* tetragonal LaSeSn (space group #129): r²SCAN+rVV10 band centre from the Fermi level (filled shells, Sn 5p) -2.21 eV, electrons per atom (filled shells, Se 4p) 4.5, band centre from the Fermi level (filled shells, Se 4p) -2.91 eV
* orthorhombic CsPa<sub>2</sub>S<sub>5</sub> (space group #71): r²SCAN+rVV10 band centre from the Fermi level (filled shells, S 3p) -3.48 eV